{"formula": "MgNi6Zn6", "sg": "Immm", "xc": "r2SCAN meta-GGA", "average Bader charge of Mg [e]": 1.63, "average Bader charge of Ni [e]": -0.37, "average Bader charge of Zn [e]": 0.10}
{"formula": "cadmium pertechnetate (CdTc2O8)", "sg": "P-3m1", "xc": "HSE06 hybrid DFT", "calculated E_g^dir [eV]": 4.74, "calculated E_gap with SO coupling [eV]": 4.71}
{"formula": "Y2TeSeS", "sg": "C2/m", "xc": "r2SCAN+rVV10", "electron effective mass for density of states calculations [m_e]": 1.1, "effective conduction band density of states (300 K) [cm^-3]": 2.9e+19, "spacing of the two lowest CBs [eV]": 0.24, "effective mass of holes [m_e]": 0.79, "hole density-of-states effective mass [m_e]": 1.1, "effective density of states at the valence band edge at 300 K [cm^-3]": 2.7e+19}
{"formula": "Ni3Zn", "sg": "Pm-3m", "xc": "r2SCAN meta-GGA", "calculated band gap E_g [eV]": 0.00}
{"formula": "Sc6MgBi2", "sg": "P-62m", "xc": "r2SCAN meta-GGA", "N(E_F) [per eV per atom]": 0.82}
{"formula": "C15H15Cl2N3O4", "sg": "P-1", "xc": "r2SCAN+rVV10", "electron effective mass for density of states calculations [m_e]": 6.0, "effective conduction band density of states (300 K) [cm^-3]": 3.7e+20, "spacing of the two lowest CBs [eV]": 0.04, "effective mass of holes [m_e]": 27, "hole density-of-states effective mass [m_e]": 10, "effective density of states at the valence band edge at 300 K [cm^-3]": 8e+20}
{"formula": "Hf2RhPd5", "sg": "Pbam", "xc": "r2SCAN meta-GGA", "atomic volume [Å³ per atom]": 15.6}
{"formula": "Ca2Ir3AuGa4", "sg": "P-4m2", "xc": "r2SCAN meta-GGA", "interband part of Im ε(ω) at a photon energy of 0.5 eV": 73, "interband part of Im ε(ω) at a photon energy of 0.75 eV": 75, "interband part of Im ε(ω) at a photon energy of 1 eV": 48, "interband part of Im ε(ω) at a photon energy of 1.25 eV": 31, "interband part of Im ε(ω) at a photon energy of 1.5 eV": 24, "interband part of Im ε(ω) at a photon energy of 2 eV": 20}